Computed values

Compound & Space group & Theory & Formation energy [eV per atom] \\
\hline
rubidium potassium telluride (RbKTe$_{3}$) & Cmc2$_{1}$ & MACE-MPA-0 (machine-learned potential) & -0.74 \\